First-principles data

formula & case & method & net spin on the atom (in its Voronoi cell) [electrons] \\
\hline
Si & N-vacancy complex, charge 0, spin 1/2, about Cs symmetry, nucleus: Si with 3 Si at 2.33 to 2.34 Å, with the most spin & PBEsol on HSE06 geometries & 0.400 \\